Compound & Symmetry & Method & Remark & Highest optical phonon frequency at Γ [cm⁻¹] \\
\hline
Zr$_{3}$NbGa$_{2}$C$_{2}$ & P3m1 & DFT (PBEsol) & without LO-TO splitting & 601 \\